{"compound": "Ag3BrCl2", "space_group": "Cc", "method": "r2SCAN+rVV10", "conduction-band effective mass along the [101] axis [m0]": 0.26, "electron mass transverse to that direction [m0]": 0.30}
{"compound": "La2ScAlO6", "space_group": "P21/c", "method": "DFT (r2SCAN)", "m_e* along b [m0]": 3.4, "effective mass of electrons at an angle of 3° to the normal of the ab plane [m0]": 4.2, "effective electron mass at 3° to the a direction [m0]": 6.0}
{"compound": "monoclinic Ba6PN2F3", "space_group": "C2/m, monoclinic", "method": "r2SCAN+rVV10", "electron effective mass m_e* at 15° from c [m0]": 0.58, "electron effective mass at 15° from the normal to the bc plane [m0]": 0.64, "m_e* along b [m0]": 0.68}
{"compound": "rhombohedral CdGa4As4Se", "space_group": "R3m, rhombohedral", "method": "DFT (r2SCAN)", "electron eff. mass (ab plane) [m0]": 0.054, "conduction-band effective mass along c [m0]": 0.065}
{"compound": "hexagonal YHBrCl", "space_group": "P-6m2, hexagonal", "method": "r2SCAN+rVV10", "electron eff. mass (ab plane) [m0]": 2.1, "conduction-band effective mass along c [m0]": 1.9}
{"compound": "hexagonal Rb2GeSi3O9", "space_group": "P6_3/m, hexagonal", "method": "DFT (r2SCAN)", "electron eff. mass (ab plane) [m0]": 0.49, "conduction-band effective mass along c [m0]": 0.40}
{"compound": "clinopyroxene CaZnGe2O6", "method": "DFT (r2SCAN)", "electron effective mass at 14° from the normal to the bc plane [m0]": 0.35, "electron effective mass m_e* at 14° from c [m0]": 0.36, "m_e* along b [m0]": 0.38}
{"compound": "orthorhombic TaS2Br", "space_group": "Cmcm, orthorhombic", "method": "r2SCAN+rVV10", "conduction-band effective mass along c [m0]": 0.30, "m_e*[100] [m0]": 1.6, "m_e* along b [m0]": 16}